Simulation summary

the 180° domain wall on (110) in tetragonal BaTiO3 (with a and b clamped to SrTiO3) was studied in r²SCAN (remark: the same calculation in r2SCAN+rVV10 missed its lab check), where its wall width 2ξ of a tanh profile equals 3.1 Å.